Computed values

When a neutral molybdenum monovacancy (site 2 of 4) in TaWMo$_{4}$P$_{6}$ (No. 1) (relative to the pure elements, supercell of 36 atoms) is calculated with DFT (PBEsol), the E$_{f}$ is 2.25 eV.

We ran r2SCAN+rVV10 on ZrNbMn4 (P-3m1) (remark: doubtful: it includes the strain energy of another functional's geometry) and found that its E$_{form}$ is -0.03 eV atom⁻¹.